Task: estimate the DFT-PBEsol result for a neutral Si vacancy in NpNi2Si2 in I4/mmm (40-atom cell).
Answer: largest local spin magnetic moment μ_spin 3.229 Bohr magnetons

Task: estimate the DFT-PBEsol result for a (100) film of CeCoGe3 (about 11 Å thick, with Y for the outermost Ce).
Answer: largest local spin magnetic moment μ_spin 0.318 Bohr magnetons

Q: What does DFT-HSE06 give for the monoclinic Fe6Ga2Al(1 0 0) surface in C2/m (7.9 Å thick)?
A: The largest local spin magnetic moment μ_spin is 3.278 Bohr magnetons.

Task: estimate the PBEsol+SOC result for double perovskite La2FeCoO6 in R-3.
Answer: largest local spin magnetic moment μ_spin 3.560 Bohr magnetons and largest orbital moment magnitude on any atom 0.053 Bohr magnetons

Q: What does HISS give for monoclinic K2PuCl6 in C2/m?
A: The largest local spin magnetic moment μ_spin is 3.889 Bohr magnetons.

Task: estimate the DFT-r2SCAN result for the tetragonal CsGdTe4(1 0 0) surface in P4/nbm (13.5 Å thick).
Answer: largest local spin magnetic moment μ_spin 6.811 Bohr magnetons

Q: What does DFT-HSE06 give for a Br-for-O substitution (3-fold site) in M-YTaO4 (site fraction 1/16) (remark: doubtful: differences from other cells or methods may come from unequal k-meshes, smearings or other settings)?
A: The largest local spin magnetic moment μ_spin is 0.296 Bohr magnetons.

Q: What does DFT-PBEsol give for F substituting for O in AlNbO4 in F-43m (1 in 16) (remark: doubtful: differences from other cells or methods may come from unequal k-meshes, smearings or other settings)?
A: The largest local spin magnetic moment μ_spin is 0.421 Bohr magnetons.